{"compound": "negatively charged NV center in diamond with back-site germanium", "method": "Our DFT code (PBE, 216 sites)", "zero-field splitting D [MHz]": 2112, "contact coupling a of ¹³C at C1 [MHz]": 156, "dipolar coupling b of ¹³C at C1 [MHz]": 25.8}
{"compound": "NV defect in the −1 charge state in zinc-blende SiC with tin in the side position and germanium in the back position at a strain of (+2%, +2%, 0%)", "method": "Our DFT code (PBE, 216 sites)", "zero-field splitting D [MHz]": 891.3, "rhombic splitting E [MHz]": 16.4, "contact coupling a of ¹³C at C1 [MHz]": 85.5, "dipolar coupling b of ¹³C at C1 [MHz]": 20.3}
{"compound": "neutral SV center in 3C-SiC with a back Ge atom under (−1, −1, +1)% strain", "method": "VASP (PBE)", "zero-field splitting D [MHz]": 1678, "rhombic splitting E [MHz]": 99.9}